Computed values

Q: What does PBEsol+DMFT give for NbAu$_{4}$ (space group I4/m) (-2.4% [001] uniaxial strain)?
A: The largest screened d-shell local moment in the paramagnetic phase is 0.554 μB, the largest unscreened (instantaneous) d-shell local moment is 1.864 μB and the quasiparticle mass enhancement factor m*/m$_{b}$ is 1.289.

Q: What does PET-OMat-S (machine-learned potential) give for In$_{6}$P$_{3}$BiSb$_{2}$ (space group P3m1)?
A: The incompressibility is 42 GPa.